First-principles data

Compound	Case	Method	Remark	Result
the reaction Ta(NH3)F* → Ta(NH2)F* + H* on N-terminated ε-TaN(10-11)	-	rev-vdW-DF2	this method puts whole depositions too far uphill	ΔE of reaction with adsorbates at infinite separation -1.56 eV
SiICH3* dissociation to CH3* + SiI* on NbSi2(10-12)-Si	-	r²SCAN+rVV10//rev-vdW-DF2	not checked against measurements; a pose with a barely broken bond is lower	ΔE of reaction with adsorbates at infinite separation -0.58 eV
surface reaction C2H2* + O* ⟶ CHC* + OH* on the Ru(10-11) slab	-	optB88-vdW//rev-vdW-DF2	not checked against measurements	ΔE of reaction with adsorbates at infinite separation 0.35 eV
Ti(NH)I4* + H* -> Ti(NH)I3* + HI* on N/Ti-terminated TiN (100)	-	optB88-vdW//rev-vdW-DF2	this method puts whole depositions too far uphill	ΔE of reaction with adsorbates at infinite separation 0.24 eV
decomposition of CH2OH* into HCHO* and H* over Si/Ti-terminated TiSi2(131) in the C54 phase (lattice constants ordered a < b < c)	-	rev-vdW-DF2	not checked against measurements	ΔE of reaction with adsorbates at infinite separation -0.66 eV
Cl-covered Si0.5Ge0.5(100)-(2×1) in which both atoms of every dimer carry one Cl each	reaction GeH4 → GeH3* + H*, supercell area of 1.22 nm²	r²SCAN+rVV10	not checked against measurements; one random arrangement of the alloy	final-state energy with products adsorbed, relative to reactants at infinite separation 0.32 eV
splitting of a C6 chain into CCCCC and a single carbon atom (all adsorbed) on the aluminum-terminated (100) face of RuAl	chain-C6: a chain of bare carbon atoms	r²SCAN+rVV10//rev-vdW-DF2	not checked against measurements	ΔE of reaction with adsorbates at infinite separation 0.64 eV
the reaction CHC* + O* → C2* + OH* on Rh(111)	-	rev-vdW-DF2	not checked against measurements	ΔE of reaction with adsorbates at infinite separation 0.85 eV
methylated amorphous SiO2 with 2.8 Si-CH3/nm² and 1.4 OH/nm² (model of SiOCH)	reaction [C4H12NSi]* + Ru(dmbd)(CO)3 → [C4H12NSi]Ru(dmbd)(CO)2* + CO (Ru(dmbd)(CO)3 = tricarbonyl(2,3-dimethylbutadiene)ruthenium) at a full inhibitor layer of bis(dimethylamino)dimethylsilane (bound by SiMe2(NMe2)2 + H* → SiC4H12N* + C2H7N; 0.7 per nm²), supercell area of 1.45 nm²	r²SCAN+rVV10	not checked against measurements; one patch of a glass that a learned potential made; the slab may have a lower form	final-state energy with products adsorbed, relative to reactants at infinite separation 0.68 eV; overall energy change of reaction from isolated reactants to isolated products 0.89 eV
hydroxylated monoclinic ZrO2(-111), with 4.5 bridging OH per nm², carrying the product of MoCl5 → MoCl4* + Cl*	reaction MoCl4* + H2 → MoHCl3* + HCl, 1.33 nm² cell	ωB97M-V//r²SCAN+rVV10	not checked against measurements; the precursor's own reaction is doubtful; the reference surface relaxed to a lower form	final-state energy with products adsorbed, relative to reactants at infinite separation 1.62 eV; overall energy change of reaction from isolated reactants to isolated products 1.66 eV; product desorption energy 0.04 eV
the reaction Al(N(CH3)2)2(MeCp)* → Al(N(CH3)2)(MeCp)* + N(CH3)2* on Al/Sc-terminated Al3Sc(111)	-	r²SCAN+rVV10//rev-vdW-DF2	this method puts whole depositions too far uphill	ΔE of reaction with adsorbates at infinite separation -0.23 eV
elementary step CHCH(C)O* + * → CHCHO* + C* on Mo(111)	-	RPBE//rev-vdW-DF2	not checked against measurements	ΔE of reaction with adsorbates at infinite separation -0.07 eV